DFT results

With PBEsol (partly with r2SCAN force constants) + T-matrix and Boltzmann transport, we obtain for the point defect F(C) in 4H-SiC (4H polytype, hexagonal (h) C site, neutral, 1 unpaired electron, F relaxed off the site, averaged over directions) (remark: the same calculation in r2SCAN missed its lab check; leaves out scattering by the defect's spin or reorientation; may not be converged in the phonon mesh; from a small supercell, whose images affect the defect strongly; rough, as an atom is too loosely held to be harmonic) a defect concentration giving Δκ_L/κ_L,0 = −10% at 300 K of 1.2e+18 per cm³ and a defect concentration giving Δκ_L/κ_L,0 = −50% at 300 K of 2.7e+19 per cm³.

With HSE06 (partly with r2SCAN force constants) + T-matrix and Boltzmann transport, we obtain for interstitial Zn in diamond cubic Si [Fd-3m] (charge +1, 1 unpaired electron, no free-carrier scattering) (remark: the same calculation in r2SCAN missed its lab check on dopants that give free carriers; leaves out scattering by the defect's spin or reorientation) a defect concentration giving Δκ_L/κ_L,0 = −10% at 300 K of 3.6e+18 per cm³ and a defect concentration giving Δκ_L/κ_L,0 = −50% at 300 K of 8.2e+19 per cm³.

Calculations on As on Al's site in α-Al2O3 [R-3c] (charge -2, As relaxed off the site, no free-carrier scattering, averaged over directions) with HSE06 (partly with r2SCAN force constants) + T-matrix and Boltzmann transport (remark: the same calculation in r2SCAN missed its lab check on dopants that give free carriers; the defect's scattering is probably a little low) yield a defect concentration giving Δκ_L/κ_L,0 = −10% at 300 K of 1.5e+19 per cm³ and a defect concentration giving Δκ_L/κ_L,0 = −50% at 300 K of 2.3e+20 per cm³.

Calculations on the point defect N(C) in diamond (C) (defect charge +1, carrier-phonon scattering not included) with HSE06 (partly with r2SCAN force constants) + T-matrix and Boltzmann transport (remark: the same calculation in r2SCAN missed its lab check on dopants that give free carriers) yield a defect concentration giving Δκ_L/κ_L,0 = −10% at 300 K of 4.4e+19 per cm³.

With PBEsol (partly with r2SCAN force constants) + T-matrix and Boltzmann transport, we obtain for the point defect Al(Zn) in ZnInGaO4 [R3m] (ordered structure, charge state +1, phonon-carrier scattering neglected, directionally averaged) (remark: the same calculation in r2SCAN missed its lab check on dopants that give free carriers; the defect's scattering is probably a little low; the real, disordered material conducts heat much less well) a defect concentration giving Δκ_L/κ_L,0 = −10% at 300 K of 1.2e+20 per cm³.